DFT results

According to r²SCAN, monoclinic Na3GaS3 (P21/c, monoclinic) (at 300 K) has a 50% thermal conductivity accumulation frequency of 35 cm-1 and a 90% thermal conductivity accumulation frequency of 157 cm-1. At the r2SCAN+rVV10 level, TeSO4 (C2/c) (remark: has imaginary modes) shows a lowest phonon frequency ω_min (imaginary shown as negative) of -35 cm-1, a highest phonon frequency ω_max of 1306 cm-1 and a highest LO phonon frequency at Γ of 1306 cm-1.